Computed values

| Crystal | Case | Functional | Remark | Result |
|---|---|---|---|---|
| hydrogen-covered 2×1 silicon (001) surface | band of the antisymmetric B-H stretch of BH2 bonded to Ge and Si (one mode per cell) at the reacting site after the step BH3(g) + H* → BH2* + H2(g) (at a surface Ge atom next to Si), 2.4 nm² cell | rev-vdW-DF2 | the product may have lower forms | mean internuclear distance r of the bonds taking part in the stretch 1.198 Å |
| hydroxylated (101) face of α-cristobalite SiO2 with 4.9 OH nm⁻² present as single silanols | band of the Mo-C stretch of C bonded to Mo and O (the lower in wavenumber of 2 such; one mode per cell) at the reacting site after the step Mo(CO)6 → Mo(CO)5* + CO, 1.6 nm² cell | r2SCAN+rVV10 | the product may have lower forms | mean internuclear distance r of the bonds taking part in the stretch 2.037 Å; Cartesian harmonic force constant k coupling the two atoms along their bond 4.7 eV/Å²; contribution of the assigned motion to the band 67 % |